DFT results

formula; system; theory; metastable (3+/2+) level relative to the valence band maximum [eV]; metastable (2+/1+) level relative to the valence band maximum [eV]; metastable (1+/0) level relative to the valence band maximum [eV]
rhombohedral perovskite LaAlO3; N dopant on an O site (NO); r²SCAN; 0.37; 0.25; 0.63